At the MACE-MPA-0 (machine-learned potential) level, Ca2ZrO4 (Pbam) shows an incompressibility of 121 GPa.
At the SOGGA level, a neutral boron vacancy (V_{B}) in tetragonal Co₈NiB₂Si₄ (I-42m, tetragonal) (30-atom cell, from the pure elements) (remark: doubtful: it includes the strain energy of another functional's geometry) shows a formation energy of 2.4 eV.